V_O near the a-La2O3/a-HfO2 interface, mixed Hf/La coordination (1 Hf, 3 La), 0.5 Å inside a-La2O3 from interface 1 by TASK (remark: one site in one model; shallow levels aren't counted; a lower structure may be missing) => energetically favored charge state with the Fermi level at the top of the valence band of amorphous La2O3 2 e, q(E_F = E_CBM), a-La2O3 -2 e